| Formula | Space group | System | Theory | Remark | Highest optical phonon frequency at Γ [cm^-1] |
|---|---|---|---|---|---|
| Rb₂NaP | P6₃/mmc | -0.75% biaxial strain in the (0001) plane | hybrid DFT (HSE06) | without LO-TO splitting | 176 |